{"compound": "P substituting for Si at the Σ9 (221)[1-10] symmetric tilt grain boundary in fluorite CoSi2", "system": "substituting for Si 1.9 Å from the boundary plane, one solute atom per 1.27 nm²", "method": "r²SCAN", "remark": "not checked against measurements", "solute segregation energy, referenced to a substitutional site in bulk CoSi2 (negative values favour segregation) [eV]": 0.05}
{"compound": "Ti substituting for Co at the coincidence interface of Si-terminated CoSi2(111) with Ta-terminated WC-type TaN(0001)", "system": "substituting on the most compressed Co site, one solute atom per 0.86 nm², matched at 7:12 surface cells, rotated by 10.9°, TaN strained by -2.2% and -2.2%", "method": "r²SCAN", "remark": "not checked against measurements; an idealized interface, with no sites tried inside the TaN; the solute relaxes over 1 Å off that site", "solute segregation energy, referenced to a substitutional site in bulk CoSi2 (negative values favour segregation) [eV]": -0.15}
{"compound": "C substituting for Si at the coincidence interface of Si-terminated CoSi2(111) with Ru(0001)", "system": "substituting for Si 0.3 Å from the interface plane, one solute atom per 0.86 nm², matched at 7:13 surface cells, rotated by 5.2°, Ru strained by 2% and 2%", "method": "r²SCAN", "remark": "not checked against measurements; an idealized interface, with no sites tried inside the Ru; the solute relaxes over 1 Å off that site", "solute segregation energy, referenced to a substitutional site in bulk CoSi2 (negative values favour segregation) [eV]": -1.28}
{"compound": "S substituting for Si at the coincidence interface of Si-terminated CoSi2(111) with two sheets of graphene", "system": "one solute atom per 1.10 nm², matched at 3:7 surface cells, rotated by 10.9°, graphene strained by 0.1% and 0.1%", "method": "rev-vdW-DF2", "remark": "not checked against measurements; an idealized interface, with no sites tried inside the graphene", "energy change on moving the solute from a substitutional site in bulk CoSi2 to the most stable segregation site [eV]": -1.71}